DFT results

Q: What does r2SCAN on HSE06 geometries give for the V_P–V_Ga pair in zincblende gallium phosphide (charge +2, spin 1, about Cs symmetry, nucleus: P with 4 Ga at 2.36 to 2.37 Å, 3.89 Å from the atom with the most spin, mean of 2 alike) (remark: the isotropic part lacks core polarization)?
A: The ³¹P isotropic hyperfine interaction a_iso is 21.5 MHz and the dipolar ³¹P hyperfine coupling T (A∥ = A_iso + 2T) is 7.91 MHz.